Computed values

* ZB GaAs, copper substituting for gallium, most stable geometry for each charge state: r2SCAN relaxation volume (charge 0) -5.4 Å³, slope of the formation energy with tensile biaxial strain in the (001) plane (charge 0) 28 meV/%, slope of the formation energy with tensile strain under uniaxial stress along [110] (charge 0, minimum over orientations) 4 meV/%, slope of the formation energy with tensile strain under uniaxial stress along [110] (charge 0, maximum over orientations) 24 meV/%
* threefold-coordinated N with a dangling bond (bonded to two Si and one Ga) near Si3N4/Al0.25Ga0.75N interfaces on polar Al0.25Ga0.75N faces, 1.1 Å into the amorphous Si3N4 from interface 1, the metal face, (0001), of Al0.25Ga0.75N against Si3N4: HSE06 (remark: one site in one model; this method missed its lab check) effective correlation energy U (charge 0) 0.23 eV
* the reaction RuH2(PF3)3* → RuH2(PF3)2* + PF3* on Ru(0001): optB88-vdW//rev-vdW-DF2 (remark: this method puts whole depositions too far uphill; a ligand is bound by another atom than usual) reaction energy (each species adsorbed separately) -0.36 eV
* amorphous indium gallium zinc oxide with an atomic ratio of In:Ga:Zn = 5:1:3, In atom (neighbours O at 2.01, 2.06, 2.23 and 2.25 Å; nearest metal Zn at 3.15 Å; 2.1 Å from the defect) at an O vacancy (charge +1; the missing O was bonded to 3 In and 1 Zn; nearest metals In at 1.9 Å, In at 2.1 Å, In at 2.7 Å, Zn at 2.7 Å and In at 3.6 Å): LAK on r2SCAN geometries (remark: not checked against measurements; a learned potential made the glass; it may ionize in a larger cell; the isotropic part lacks core polarization; this form is never the stable one in HSE06) isotropic ¹¹⁵In hyperfine coupling 399 MHz, principal ¹¹⁵In hyperfine value (smallest in size) 361 MHz, principal ¹¹⁵In hyperfine value (middle in size) 366 MHz, principal ¹¹⁵In hyperfine value (largest in size) 472 MHz
* gas-phase abstraction Mo(PhEt)2 + H → Mo(cyclo[C(CH2CH2)CHCHCHCHCH])(PhEt) + H2, PhEt: ethylbenzene: ωB97M-V//ωB97X-D3(BJ) (remark: this method missed its lab check on transition metals' reaction enthalpies) reaction enthalpy at 298 K -7.6 kJ/mol, Gibbs energy of reaction at 100 °C and 1 bar -19.4 kJ/mol, Gibbs energy of reaction at 200 °C and 1 bar -23.2 kJ/mol, Gibbs energy of reaction at 300 °C and 1 bar -27.2 kJ/mol, Gibbs energy of reaction at 400 °C and 1 bar -31.3 kJ/mol
* gas-phase reaction [BMe2(SH)]2 → 2 BMe2(SH): r2SCAN-D4//PBE0-D3(BJ) (remark: not checked against measurements) dissociation enthalpy at 298 K 19.7 kJ/mol
* gaseous BaF2, name: barium difluoride: CCSD(T)//ωB97X-D3(BJ) (remark: not checked against measurements) vertical ionization energy 11.29 eV, adiabatic ionization energy 10.37 eV, vertical electron affinity 0.50 eV, adiabatic electron affinity 0.57 eV, anion vertical detachment energy 0.62 eV
* the third transition state in the aqueous cleavage of the Ge-Si bond of Ge(GeH3)(SiH3)(OH)-SiH3 (a cluster model of SiGe) by OH⁻, 3 further explicit waters, etchant at 1 mol/L, associative path; at this point: H transfer: ωB97M-V/SMD//B3LYP-D4 intrinsic atomic orbital charge on the central Ge 0.86 e, intrinsic atomic orbital charge on the leaving Si 0.01 e
* isolated Cu adatom on Mo(110) under 3% biaxial compressive strain: PBEsol (remark: the same calculation in r2SCAN+rVV10 missed its lab check on metal adatoms) adsorption energy from the free atom (negative if bound) -3.731 eV
* splitting of a free WF5(SH) molecule into neutral WF4(SH) and F fragments: ωB97M-V//ωB97X-D3(BJ) (remark: not checked against measurements) bond dissociation energy at 0 K 4.05 eV
* a-Al2O3/a-SiO2 stack, Si atom (bonded to 4 O at 1.59 to 1.64 Å; 6.0 Å into the amorphous SiO2 from the interface) in a stack: HSE06 ΔSCF (remark: atoms' shifts narrowly missed their lab check; one small model of the interface; the frozen core made Si's shifts 12% too large in test molecules) core-level Si 2p binding-energy shift (relative to the mean line inside the amorphous SiO2) -0.15 eV
* hydroxylated monoclinic HfO2(-111), with 2.3 terminal OH and 2.3 bridging OH per nm², reaction O-H* + O-Hf(OH)3* → (O)2Hf(OH)2* + H2O (condensation; following O-H* + HfCl4 → O-HfCl3* + HCl and then O-HfCl3* + H2O → O-HfCl2(OH)* + HCl and then O-HfCl2(OH)* + H2O → O-HfCl(OH)2* + HCl and then O-HfCl(OH)2* + H2O → O-Hf(OH)3* + HCl; the grafted Hf is bonded to two O and one OH of the surface), 1.31 nm² cell: r2SCAN+rVV10 (remark: not checked against measurements) activation barrier 0.92 eV, reverse barrier (from the adsorbed products) 0.12 eV, overall barrier (largest rise from any state to a later one, desorption included) 2.06 eV